Simulation summary

We ran r2SCAN+rVV10 on C17H16BrNO [P21] and found that its average C Bader charge is 0.08 e, its average H Bader charge is 0.08 e, its average O Bader charge is -1.21 e, its average N Bader charge is -1.24 e and its average Br Bader charge is -0.14 e.